a-Al2O3 (7.2 OH/nm²), hexanethiol adsorbed, 1.11 nm² cell
functional: optB88-vdW//r2SCAN+rVV10
remark: not checked against measurements; crowded by its periodic images; one patch of a glass that a learned potential made; the slab has a lower form
molecular adsorption energy (negative if bound): -1.34 eV

Ba interstitial in a-Si3N4, mean over cells' lowest sites
functional: r2SCAN+rVV10 on r2SCAN geometries
remark: not checked against measurements; a learned potential made the glass; the guest binds to a flaw of the glass in some cells; a charge between them is left out, as it didn't stay on the guest
transition level above valence band (+2/0): 1.13 eV

L12 InZr3, r2SCAN structure
functional: PBEsol
mean Fermi velocity: 4.14 ×10⁵ m/s

InGaZnO4 in the amorphous phase, O atom (bonded to 2 Ga and 1 Zn; 2.78 Å from the defect) at an O vacancy (charge +2; the missing O was bonded to 1 Ga and 2 Zn; nearest metals Zn at 2.0 Å, Zn at 2.0 Å, Ga at 2.6 Å, Ga at 2.9 Å and In at 3.7 Å)
functional: LAK on r2SCAN geometries
remark: such values missed their lab check; a learned potential made the glass; includes a lasting rearrangement of the glass
quadrupole coupling C_Q of ¹⁷O: 4.12 MHz

amorphous SiO2 with 4.1 OH per nm², etch step (*O)3SiF + H2O(g) + H2O(g) → (*O)2SiF(OH) + *OH + H2O(g) (H2O breaking the Si-O back bond, with a second H2O as the proton's relay), at the Si that starts bonded to F at 1.58, O at 1.60, O at 1.61 and O at 1.63 Å, whose 1.61 Å bond breaks, 1.45 nm² cell
functional: transition-state theory on r2SCAN+rVV10
remark: this method missed its lab check on barriers; a higher saddle may lie on the way; one patch of a glass that a learned potential made; one site of one small amorphous model; other bonds change too; the reference surface relaxed to a lower form; the surface is metastable, as it has a lower form
log10 of the rate constant of crossing the barrier in s⁻¹ (from the adsorbed state, 25 °C): -3.6
log10 of the rate constant of crossing the barrier in s⁻¹ (from the adsorbed state, 250 °C): 2.0
log10 of the rate constant of crossing the barrier in s⁻¹ (from the adsorbed state, 600 °C): 4.8

clean (110) surface of molybdenum, reaction MoOF4 → MoOF3* + F* at a full inhibitor layer of (dimethylamino)trimethylsilane (bound by SiMe3(NMe2) → SiC5H14N* + ½ H2; 2.0 per nm²), 1.54 nm² cell
functional: r2SCAN+rVV10
remark: the inhibitors move aside, over an unknown barrier
Bader charge of the reacting F atom at the transition state: -0.76 e

gaseous Rh(CH2CHCH2)(CO)2
functional: PBE0-D3(BJ)
shortest Rh-C distance (centre to ligand): 1.874 Å
longest Rh-C distance (centre to ligand): 2.178 Å
intrinsic atomic orbital charge on the central Rh: 0.37 e
Bader charge on the central Rh: 0.41 e

Mn-doped Σ13 (431)[-111] symmetric tilt GB in fcc Cu, substituting for Cu, 1.02 solute atoms per nm²
functional: LDA + Landauer transport
remark: the same calculation in r2SCAN missed its lab check on pure metals' clean boundaries; the functionals differ widely on the added resistance; what a magnetic solute adds depends strongly on the functional; may not be converged
specific resistance added to the clean boundary's: 0.035 fΩ m²
specific resistance: 0.172 fΩ m²
mean electron reflection probability: 16.6 %
Landauer conductance per area: 0.9667 ×10¹⁵ S/m²

otherwise H-terminated Si(111), reaction SiH3Cl(g) → SiH2Cl* + H* (dissociative adsorption) at two neighbouring top atoms (bare Si and bare Si), 1.15 nm² cell
functional: transition-state theory on HSE06-D3(BJ)//r2SCAN+rVV10
remark: r2SCAN+rVV10 missed its lab check on barriers
log10 of the rate constant of crossing the barrier in s⁻¹ (from the adsorbed state, 800 °C): 11.6
log10 of the rate constant of crossing the barrier in s⁻¹ (from the adsorbed state, 1000 °C): 11.6

gaseous Ni(MeCp)(OH), name: hydroxo(methylcyclopentadienyl)nickel
functional: B2GP-PLYP-D3(BJ)//ωB97X-D3(BJ)
remark: not checked against measurements; the double hybrid and the other functionals disagree
vertical electron affinity: 1.25 eV
adiabatic electron affinity: 1.64 eV
anion vertical detachment energy: 2.25 eV

thermal ALD of CoAl on Al/Co-terminated CoAl(110) from Co(Me-amd)2, then Al(CH3)3, then H2, doses: 10 Pa for 2 s then 100 Pa for 10 s then 100 Pa for 10 s, with 5 s purges, Me-amd: N,N'-dimethylacetamidinate
functional: a mean-field microkinetic model on r2SCAN+rVV10//rev-vdW-DF2 (worse than guessing on published processes)
remark: this model missed its lab check; the model has no sink for the precursor's carbon, so any that stays limits growth; the precursor may be bound too weakly, as this method favours another spin; the slab's lower magnetic state isn't used; no growth of CoAl, with solid AlN favoured; that may be false, as this functional puts deposition too far uphill
net Al growth per cycle (100 °C): 0.00 atoms/nm²
net Co growth per cycle (100 °C): 0.00 atoms/nm²

zincblende Si0.5Ge0.5, P-vacancy pair (P_Ge–V_Si), an ordered alloy, charge -1, spin 1, about C3v symmetry, nucleus: P with 3 Si at 2.30 Å, part of the defect, 3.72 Å from the atom with the most spin
functional: DD-PBE0 on HSE06 geometries
remark: the ground state is unsure; the isotropic part lacks core polarization
isotropic ³¹P hyperfine coupling a: -7.53 MHz
axial ³¹P hyperfine coupling b (A∥ = a + 2b): -0.20 MHz

product complex of the gas-phase abstraction TaH3Cp2 + OH → TaH2Cp2 + H2O, doublet
functional: ωB97X-D3(BJ)
Ta-H distance (bond that the reaction breaks): 2.85 Å
Ta-H Mayer bond order (bond that the reaction breaks): 0.04
O-H distance (bond that the reaction forms): 0.98 Å
O-H Mayer bond order (bond that the reaction forms): 0.97

ion-pair production in the gas phase (e + Al(SiCl3)Cl2 → Al(SiCl3)Cl⁺ + Cl⁻ + e)
functional: ωB97M-V//ωB97X-D3(BJ)
remark: not checked against measurements
thermochemical threshold energy at 0 K: 8.47 eV

Ni2Si (No. 62), random vacancies on the Si sublattice, 3.1 per 100 lattice sites, or 9% of the Si sites
functional: r2SCAN on PBEsol geometries
density of states at the Fermi level: 0.34 states/(eV atom)

Mo2C (No. 60), Ni substituting for Mo (Ni_Mo), rich limits set by the pure elements or spontaneous vacancies, ignoring other compounds
functional: RPBE on r2SCAN geometries
remark: not checked against measurements
solution energy (Mo-rich, Ni from bulk Ni): 1.09 eV
solution energy (C-rich, Ni from bulk Ni): 0.81 eV

Pbca ZrO2 doped with 6.25% Al on the cation sublattice, with 1.56% charge-compensating plus 1.56% uncompensated vacancies on the O sublattice, stress-free, one quasi-random Zr30Al2O62 cell
functional: r2SCAN+rVV10
remark: not checked against measurements
shortest edge of the pseudocubic cell: 5.022 Å
middle edge of the pseudocubic cell: 5.068 Å
longest edge of the pseudocubic cell: 5.221 Å

β-Si3N4, Sb substituting for N (Sb_N), on the N site with 3 Si neighbours at a mean 1.74 Å, net spin 0 μB at charge 0 and 1 μB at charge -1
functional: HISS
remark: it has rearranged away from the named sites; one charge is never the lowest (negative U); such values missed their lab check
relaxation energy (charge 0, from the geometry of charge -1): 1.81 eV
Huang Rhys factor (charge 0, from the geometry of charge -1): 35
effective phonon energy (charge 0, along the 0/-1 configuration coordinate): 48 meV
relaxation energy (charge -1, from the geometry of charge 0): 1.23 eV
Huang Rhys factor (charge -1, from the geometry of charge 0): 22
effective phonon energy (charge -1, along the 0/-1 configuration coordinate): 50 meV

gas-phase EI fragmentation pathway CH2FCHF + e⁻ → C2H3F + F⁺ + 2e⁻, parent molecule: 1,2-difluoroethyl radical
functional: ωB97M-V//ωB97X-D3(BJ)
remark: not checked against measurements
thermochemical threshold energy at 0 K: 19.41 eV

gaseous CrI3⁺, quintet, rearranged, cation of: chromium triiodide
functional: ωB97X-D3(BJ)
shortest Cr-I distance: 2.465 Å

reaction [In(H2O)6]³⁺ + C2O4²⁻ ⇌ [In(C2O4)(H2O)4]⁺ + 2 H2O in aqueous solution, ligand, in any protonation state: oxalate
functional: ωB97M-V/SMD//B3LYP-D4 with no outer waters
remark: this method missed its lab check; the method's mean absolute error on like measurements is 8.1 log units
log10 of the binding constant at 25 °C: 20.5
standard Gibbs energy of reaction at 25 °C: -116.9 kJ/mol

h-BN (No. 194), Nb substituting for B (Nb_B)
functional: G₀W₀@r2SCAN + r2SCAN+rVV10 relaxation energies
remark: less sure for a partly filled d or f shell; the host's gap may be too narrow; not converged with the cell's size; not checked against measurements
transition level above valence band (-1/-2): 5.69 eV

amorphous In-Ga-Zn-O (In:Ga:Zn = 4:2:3), H atom (neighbours Zn at 1.61 Å (which has 4 O), In at 2.05 Å (5 O); nearest O at 2.49 and 2.54 Å) at an O vacancy holding one H (charge -1; as H on metal; the missing O was bonded to 3 In and 1 Zn; nearest metals In at 1.9 Å, In at 2.2 Å, In at 2.2 Å, In at 2.4 Å and Zn at 2.9 Å)
functional: LAK on r2SCAN geometries
remark: such values missed their lab check, which had only other elements; a learned potential made the glass; it may ionize in a larger cell; metals trap two of the electrons, and in HSE06 such forms are almost never as stable as charge +1
quadrupole coupling C_Q of ²H: 0.066 MHz
field-gradient asymmetry η: 0.11

free-standing (001) slab of tetragonal (P42/nmc) Hf0.5Zr0.5O2 with 6 cation layers, indexed on a 3.6 × 3.6 × 5.2 Å cell, Hf and Zr in alternate planes, with 3 H2O taken up on each face per 26 Å² cell
functional: one-shot HSE06 on r2SCAN+rVV10 orbitals and geometries
remark: not checked against measurements
energy of the crystal that it was cut from relative to the bulk monoclinic (P21/c) phase: 125.5 meV per cation

gas-phase ion-pair formation e⁻ + SiEt2Cl2 → SiEtCl2⁻ + C2H5⁺ + e⁻
functional: PBE0-D3(BJ)//ωB97X-D3(BJ)
remark: not checked against measurements
thermochemical threshold energy at 0 K: 9.75 eV

the gas-phase dissociation GaCl2Br⁻ → GaClBr + Cl⁻
functional: ωB97M-V//ωB97X-D3(BJ)
remark: not checked against measurements
dissociation energy at 0 K: 2.44 eV

sphalerite-structure AlN:Nd (8.33 at.% of cations), stress-free, one quasi-random Al44Nd4N48 cell
functional: r2SCAN+rVV10
mean Bader charge of Al: 2.49 e
mean Bader charge of Nd: 1.82 e
mean Bader charge of N: -2.43 e

SiO2 on Si(001) (model 3), Si atom (bonded to 1 O at 1.64 Å and 3 Si at 2.33 to 2.35 Å; 3.0 Å from the defect's centre; 2.4 Å into the Si from the interface) at a regular Si-Si bond with added H (charge -1; 0.5 Å into the Si from the interface) in a stack
functional: PBEsol ΔSCF on HSE06 geometries
remark: atoms' shifts narrowly missed their lab check; one small model of the interface; the passivant doesn't stay bonded at the defect; the named bond stays whole, and another breaks; the frozen core made Si's shifts 12% too large in test molecules
core-level Si 2p binding-energy shift (relative to the mean line inside the Si without the defect): 0.18 eV
initial-state part of the Si 2p shift (relative to the mean line inside the Si without the defect): -0.18 eV
final-state (screening) part of the Si 2p shift (relative to the mean line inside the Si without the defect): 0.36 eV

4H-SiC, Fe interstitial (Fe_i), 4H polytype, charge +1, spin 3/2, about C3v symmetry, nucleus: Si with 4 C at 1.86 to 1.88 Å, 3.93 Å from the atom with the most spin, mean of 3 alike
functional: DD-PBE0 on HSE06 geometries
net spin on the atom (in its Voronoi cell): 0.016 electrons

NH2NH on Ru(0001) at an initial Cp coverage of 1.9 nm⁻², 1.59 nm² cell
functional: optB88-vdW//rev-vdW-DF2
remark: the same calculation in rev-vdW-DF2 missed its lab check on clean surfaces; the clean surface's cell may differ in width
change in adsorption energy from the clean surface (positive if weaker): 0.33 eV

a free-standing (001) film of 6 cation layers cut from polar orthorhombic (Pca21) HfO2, polar axis c, 1×2 cell, with 2 × (OH⁻ added on the positive face and H⁺ added on the negative face), doped with 2 Al for Hf and 1 O vacancy per 52 Å² cell, dopants in the outermost cation layer at the polarization's negative face
functional: r2SCAN+rVV10
remark: not checked against measurements; sensitive to the arrangement of H
change on doping in the vacuum-level step (polarization's positive face minus polarization's negative face): -0.29 eV

Co (No. 194), freestanding 1.06 nm (10-10) film, 10 atomic layers, both faces Co-terminated and cut 0.71 Å above the next layer
functional: PBEsol
largest atomic magnetic moment: 1.77 μB
lowest atomic magnetic moment (negative if opposed to the largest): 1.58 μB
net sum of the atomic magnetic moments (per 10-atom cell): 16.40 μB